First-principles data

At the PBE level, VNbSc2Si4 [Pm, monoclinic] (2 + 2 superlattice) shows an average distance from V to its 7 nearest neighbors of 2.595 Å and an average distance from Nb to its 7 nearest neighbors of 2.675 Å.